Simulation summary

Co7Ni (Fm-3m) by r2SCAN meta-GGA → maximum local magnetic moment 1.99 μB, net magnetization 1.86 T, Fermi-level spin polarization magnitude 68 %, energetic preference for ferromagnetism over the lowest-lying alternative ordering 117 meV per magnetic atom
SrLuCuSe₃ (No. 63) by HSE06 hybrid DFT → calculated bandgap energy 1.94 eV
KPrTe2 (R-3m) by r2SCAN meta-GGA → r2SCAN electron-phonon coupling constant λ at a doping of 0.1 holes per atom 0.19, logarithmic average phonon frequency ω_log at 0.1 holes per atom in r2SCAN 7.1 meV, r2SCAN superconducting transition temperature from anisotropic theory with 0.1 holes per atom 0.0 K, superconducting Tc at 0.1 holes/atom (r2SCAN) 0.0 K
ilmenite-type CuVO₃ (No. 148) by derived from AMSET without the carriers' screening of phonons (r2SCAN's bands fitted to HSE06's, with spin-orbit coupling), and from the phonons' Boltzmann equation (r2SCAN+U) → figure of merit zT at 600 K and optimal electron doping, with κl scaled from its 300 K value 0.317
Ca₂Ir₂Si (No. 15) by r2SCAN+rVV10 → calculated bandgap energy 0.00 eV
RuIr₂Te₆ (No. 12), (100) surface plane by r2SCAN meta-GGA → surface formation energy 0.67 J/m^2
Au₄In₃Sn (No. 25) by r2SCAN+rVV10 → net magnetic moment μ 0.00 μ_B/atom
Bi₂Ge₃O₉ (No. 176) by HSE06 hybrid DFT → formation energy from the elements -1.54 eV atom⁻¹
Sr3YIr8 (R3m) by r2SCAN meta-GGA → formation energy from the elements -0.46 eV atom⁻¹
trigonal Se (P3121) by r2SCAN+rVV10 → formation energy from the elements 0.00 eV atom⁻¹; vs expt.: Se (amorphous, vitreous): formation enthalpy 5 kJ/mol (298 K)
MgGeP2 (I-42d), (102) surface by r2SCAN+rVV10 → surface formation energy 0.95 J/m^2
MgBeSn2P4 (I-4) by r2SCAN's bands fitted to HSE06's (with spin-orbit coupling) → HSE06+SOC band gap of the bands used 1.86 eV
DyNiAl (No. 189) by r2SCAN meta-GGA (remark: 4f levels left out) → calculated bandgap energy 0.00 eV
Hf₂GaN (No. 194) by Ziman's formula (on r2SCAN's electron-phonon coupling, with PBEsol's spin-orbit correction) → r2SCAN phonon-limited temperature coefficient of resistivity α at 300 K with any correction for spin-orbit coupling 0.377 % per K
K₂Er₂B₂SeO₁₀ (No. 14) by r2SCAN meta-GGA → ρ_calc 5.50 g/cc, energy above the convex hull of competing phases 131 meV/atom
Ca₄Sb₂O₉ (No. 165) by HSE06 hybrid DFT → calculated bandgap energy 4.95 eV
SrMgIn₃ (No. 119), pair: In Mg by PET-MAD, in a cluster expansion on structures that the potential relaxed and DFT didn't (remark: not scaled to DFT) → ordering energy ΔE_ord (CE of a machine-learned interatomic potential, with scaling to DFT) 62 meV/atom
Rb₂Mg₂Te₃ (No. 15) by r2SCAN+rVV10 → average volume per atom 37.4 Å3/atom
ordered Cd₀.₂₅Zn₀.₇₅S (No. 121) by at 0 K, r2SCAN → largest clamped electro-optic coefficient 2.52 pm/V, maximum clamped n³r/ε (ε along the applied field) 3.67 pm/V, n³r^S in the optimum orientation 32.2 pm/V
SmPtGa (No. 62) by r2SCAN meta-GGA → average volume per atom 20.1 Å3/atom
SrCu₂O₃ (No. 65), temperature: 300 by HSE06 hybrid DFT → Γ_4ph/Γ_total of heat-carrying modes (300 K, BTE, HSE06) 8.1 %, mean free path above which phonons carry half of the heat at 300 K (Boltzmann transport, HSE06) 14.0 nm
Li₄Ni₃Ti₅O₁₆ (No. 4) by r2SCAN+U → average volume per atom 10.2 Å3/atom
La3NS3 (Pnma) by r2SCAN meta-GGA → modulus of elasticity in shear 29 GPa, elastic modulus 74 GPa
Mn2In2O7 (Fd-3m) by r2SCAN meta-GGA → mean free path above which phonons carry half of the heat at 300 K (Boltzmann transport, r²SCAN) 15.4 nm, relative weight of four-phonon processes in the scattering of heat-conducting phonons at 300 K (r2SCAN Boltzmann transport) 19.5 %
Ti3Zn2O (P4132) by r2SCAN meta-GGA → average volume per atom 13.2 Å3/atom
Mg₂PbSiP₄ (No. 82) by DD-r2SCANH with spin-orbit coupling → energy by which the lowest direct gap exceeds the band gap with the DD-r2SCANH functional 0.48 eV
ordered InSe₀.₇₅S₀.₂₅ (No. 160), start: r²SCAN, carriers: electrons by G0W0@r2SCAN, with spin-orbit coupling where it matters, averaged at 300 K, over all directions → mean G₀W₀ electron effective mass 0.152 m_0
ordered ZnSe₀.₂₅S₀.₇₅ (No. 31) by r2SCAN meta-GGA → ε(0) 8.7
Th₇Ir₃ (No. 186) by r2SCAN meta-GGA → ρ_calc 13.18 g/cc, energy above the convex hull of competing phases -50 meV/atom, cohesive energy of the solid 7.00 eV atom⁻¹, N(EF) 1.06 per eV per atom
Fe2Pt (I4/mmm) by r2SCAN meta-GGA → formation energy from the elements -0.20 eV atom⁻¹
SrAl₂O₄ (No. 14), (101̄) surface plane by r2SCAN meta-GGA (remark: perhaps lowered by a distortion) → surface formation energy 1.45 J/m^2
GeAs2S6 (R3) by r2SCAN+rVV10 → net magnetic moment μ 0.00 μ_B/atom